Ge5Si4C(11-20) slab in R3m, #160, 7.6 Å slab / r²SCAN / CBM depth below vacuum: 4.73 eV
ordered Hf0.5Zr0.5V2 in F-43m, #216 / HSEsol+SOC / near-Fermi-level density of states (DOS, window half-width ≈ 0.4 eV): 1.631 states/eV per atom
Li3SbO4 in P2/c, (110) surface, 7.6 Å film / HSE / ionisation energy: 5.57 eV
ZrTiSe4 in P2/m, W substituting for Zr, 1 in 4 / HSE / near-Fermi-level density of states (DOS, window half-width ≈ 0.4 eV): 0.269 states/eV per atom
Mg7NiO8 in P4/mmm, #123, In_Mg defect (site 3 of 4), 1 out of 28 / r²SCAN / calculated largest gap near EF: 0.931 eV / calculated E_LUMO − E_HOMO: 0.000 eV
BaRhAg2In4 in R-3m, (11-20) surface, 11.5 Å film / GGA-PBEsol / surface energy σ: 0.71 J/m2
Ta2Mo2S3Se5 in P3m1, neutral Se vacancy (site 1 of 5), 48-atom cell / HSE / near-Fermi-level density of states (DOS, window half-width ≈ 0.4 eV): 0.327 states/eV per atom
Y3In3Se5S in Cm, #8 / LDA / harmonic mean of the directional hole effective masses: 0.234 m_e
Rh2Sn(1 1 0) slab in Pnma, #62, 8.4 Å slab / HSE12 / near-Fermi-level density of states (DOS, window half-width ≈ 0.2 eV): 0.420 states/eV per atom
Ca2C3 in Pnnm / HSE / formation energy: -0.15 eV/atom
Li4CuNBr2(1 0 0) slab in Immm, #71, 9.1 Å slab / HSE / calculated minimum direct band gap: 0.769 eV
Tl3TiOF5 in P1, #1 / PBE0 / calculated largest gap near EF: 5.397 eV / calculated E_LUMO − E_HOMO: 5.397 eV